First-principles data

Formula & Symmetry & System & Functional & Average outward displacement of the defect's nearest neighbors [Å] & Displacement d$_{max}$ of the most displaced host atom [Å] \\
\hline
Si2CGe & Pmm2 & neutral C-on-Si antisite (next to 2 Ge and 2 Si), 32-atom cell & PBE & -0.288 & 0.295 \\
spinel magnesium cobaltite & - & point defect Vac$_{Co}^{×}$, 28-atom simulation cell & r2SCAN & 0.199 & 0.277 \\
IrCu7 & P4/mmm & neutral Cu vacancy (site 1 of 4), 32-atom cell & PBEsol & -0.027 & 0.062 \\
ordered Si$_{0.5}$Ge$_{0.25}$Sn$_{0.25}$ & R3m, rhombohedral & point defect Vac$_{Sn}^{×}$, 52-atom simulation cell & PBE & -0.542 & 0.695 \\
ordered Sn$_{0.125}$Ge$_{0.875}$ & I$\bar{4}$2m, tetragonal & point defect Vac$_{Ge}^{×}$ (site 3 of 3), 32-atom simulation cell & PBE & -0.434 & 0.437 \\
In$_{5}$AlN$_{6}$ & P3m1, trigonal & point defect Vac$_{In}^{×}$ (site 2 of 5), 36-atom simulation cell & PBE & 0.210 & 0.278 \\
ordered Ge$_{0.5}$Si$_{0.5}$O$_{2}$ & P2$_{1}$, monoclinic & point defect Vac$_{Si}^{×}$, 24-atom simulation cell & PBEsol & -0.255 & 0.638 \\
willemite-II silicon nitride & I$\bar{4}$3d, cubic & point defect Vac$_{Si}^{×}$, 28-atom simulation cell & r2SCAN & 0.131 & 0.151 \\
Zn$_{4}$TeSe$_{2}$S & P$\bar{4}$2m, tetragonal & point defect Se$_{S}^{×}$, 32-atom simulation cell & PBEsol & 0.096 & 0.096 \\
AuAgTe$_{4}$ & P2/c, monoclinic & point defect Vac$_{Te}^{×}$ (4-fold site), 24-atom simulation cell & PBEsol & 0.089 & 0.313 \\
Zr$_{3}$Si$_{3}$N$_{8}$ & R3, rhombohedral & point defect Vac$_{N}^{×}$ (next to 1 Si), 28-atom simulation cell & PBEsol & -0.093 & 0.534 \\
iron(III) antimonate (FeSbO$_{4}$) & F222, orthorhombic & point defect Vac$_{O}^{×}$ (next to 2 Fe and 1 Sb), 36-atom simulation cell & r2SCAN & 0.033 & 0.184 \\
Mg$_{2}$PCl & P3m1, trigonal & point defect Vac$_{Mg}^{×}$ (4-fold site), 36-atom simulation cell & PBE & 0.056 & 0.148 \\
In$_{3}$GaSe$_{3}$S & P3m1, trigonal & point defect S$_{Se}^{×}$ (site 3 of 3), 32-atom simulation cell & r2SCAN+D3(BJ) & -0.028 & 0.028 \\
Ti$_{4}$CdAlC$_{2}$ & P$\bar{6}$m2, hexagonal & point defect Vac$_{Cd}^{×}$, 32-atom simulation cell & PBEsol & 0.004 & 0.029 \\
Ge2SiN4 & Imma & neutral N vacancy (next to 2 Ge and 2 Si), 28-atom cell & PBEsol & 0.009 & 0.135 \\
InGaO$_{3}$ & R3c, rhombohedral & point defect In$_{Ga}^{×}$, 40-atom simulation cell & PBE & 0.115 & 0.149 \\
cubic BZO & - & point defect Ba$_{Zr}^{×}$, 40-atom simulation cell & PBE & 0.190 & 0.532 \\
In4SbP3 & P-43m & neutral In vacancy, 32-atom cell & PBEsol & -0.626 & 2.224 \\
ordered Hf$_{0.5}$Ti$_{0.5}$N & P4/mmm, tetragonal & point defect Vac$_{Hf}^{×}$, 32-atom simulation cell & r2SCAN & 0.031 & 0.117 \\
rock-salt yttrium monoselenide & - & point defect Vac$_{Y}^{×}$, 32-atom simulation cell & r2SCAN & -0.035 & 0.035 \\
Ti$_{2}$CN & P4/mmm, tetragonal & point defect Vac$_{Ti}^{×}$ (next to 4 C and 2 N), 32-atom simulation cell & PBEsol & 0.049 & 0.072 \\
Si$_{2}$CO$_{6}$ & C2, monoclinic & point defect Vac$_{C}^{×}$, 36-atom simulation cell & PBEsol & 0.033 & 0.354 \\
Ge4SiC & P3m1 & neutral C vacancy, 24-atom cell & PBE & -1.018 & 1.018 \\
indium(I) tetrafluoroborate (InBF$_{4}$) & Pnma, orthorhombic & point defect Vac$_{F}^{×}$ (site 1 of 3), 24-atom simulation cell & r2SCAN & 0.001 & 0.747 \\
Mg$_{2}$ZnS$_{3}$ & Immm, orthorhombic & point defect Vac$_{Mg}^{×}$, 30-atom simulation cell & PBE & 0.106 & 0.253 \\
ordered CdSe$_{0.5}$Te$_{0.5}$ & P3m1, trigonal & point defect Cd$_{Te}^{×}$, 36-atom simulation cell, +1.5% equibiaxial strain parallel to (0001) & PBE & 0.086 & 0.153 \\
Al$_{7}$PAs$_{6}$ & R3m, rhombohedral & point defect Al$_{As}^{×}$ (site 4 of 6), 56-atom simulation cell & PBE & 0.111 & 0.159 \\
CeAl2 & Fd-3m & neutral Al vacancy, 24-atom cell & PBEsol & -0.039 & 0.092 \\
ordered TiGe$_{0.25}$Si$_{1.75}$ & C2, monoclinic & point defect Ge$_{Si}^{×}$ (site 4 of 5), 24-atom simulation cell & r2SCAN & 0.025 & 0.048 \\
ordered Mo$_{0.5}$W$_{0.5}$Co$_{2}$ & F$\bar{4}$3m, cubic & point defect Co$_{Mo}^{×}$, 24-atom simulation cell & PBEsol & -0.030 & 0.097 \\
W$_{2}$MoSi$_{6}$ & C222, orthorhombic & point defect Vac$_{Si}^{×}$ (next to 3 Mo, 5 Si and 2 W), 36-atom simulation cell & PBE & -0.057 & 0.182 \\